{"formula": "Am1 Se3 Tl3", "sg": "No. 11", "xc": "r2SCAN+rVV10", "electrons per atom (filled shells, Tl 6s)": 1.8, "band centre from the Fermi level (filled shells, Tl 6s) [eV]": -4.97, "electrons per atom (filled shells, Tl 6p)": 1.0, "electrons per atom (filled shells, Am 6d)": 2.0, "electrons per atom (filled shells, Am 5f)": 6.5, "band centre from the Fermi level (filled shells, Am 5f) [eV]": -0.77}
{"formula": "La2 O6 S1", "sg": "No. 121", "xc": "r2SCAN shifted to the HSE06 gap", "refractive index at 589 nm (across c)": 1.84, "refractive index at 589 nm (along c)": 1.80}
{"formula": "Br4 Re1", "sg": "No. 12", "xc": "r2SCAN+rVV10 shifted to the HSE06 gap", "computed onset above band gap [eV]": 0.16, "onset of direct absorption at 10 per μm [eV]": 2.04, "direct absorption at 589 nm [per μm]": 23, "efficiency of an ideal solar cell 0.5 μm thick by direct absorption [%]": 24.0}
{"formula": "Hg1 O6 Se2 Tl2", "sg": "No. 166", "xc": "r2SCAN", "computed least direct gap with spin-orbit coupling [eV]": 2.53}
{"formula": "ScAu2Ge", "sg": "Cmcm", "xc": "r2SCAN", "mean Bader charge (Sc) [e]": 1.69, "mean Bader charge (Au) [e]": -0.83, "mean Bader charge (Ge) [e]": -0.03}
{"formula": "Ag2 Se5 Te2", "sg": "No. 46", "xc": "r2SCAN+rVV10", "band centre from the valence band top (filled shells, Se 4p) [eV]": -2.57}
{"formula": "Cs1 Li1 Pa1 S3", "sg": "No. 63", "xc": "r2SCAN+rVV10", "volume [Å³ per atom]": 27}
{"formula": "Ag6 Ga8 Mg1", "sg": "No. 148", "xc": "r2SCAN", "energy of formation [eV per atom]": 0.0}
{"formula": "As1 Mn1 Te4", "sg": "No. 10", "xc": "HSE06", "computed band gap [eV]": 0.0}
{"formula": "B3 F3 Li2 O4", "sg": "No. 19", "xc": "r2SCAN shifted to the HSE06 gap", "onset of direct absorption at 1 per μm [eV]": 9.28, "computed onset above band gap [eV]": 0.80, "onset of direct absorption at 10 per μm [eV]": 9.88, "direct absorption at 589 nm [per μm]": 0.00, "efficiency of an ideal solar cell 0.5 μm thick by direct absorption [%]": 0.0}
{"formula": "Cu2 Zn9 Zr1", "sg": "No. 141", "xc": "r2SCAN", "states at the Fermi level per eV per atom of its element (Zr 4d)": 0.90, "states at the Fermi level per eV per atom of its element (Cu 3d)": 0.039, "states at the Fermi level per eV per atom of its element (Zn 3d)": 0.005}
{"formula": "Mg4 Zn5 Zr1", "sg": "No. 123", "xc": "r2SCAN", "colour CIELAB (L*)": 88, "colour CIELAB (a*)": 1, "colour CIELAB (b*)": 2, "colour CIELAB (C*)": 2}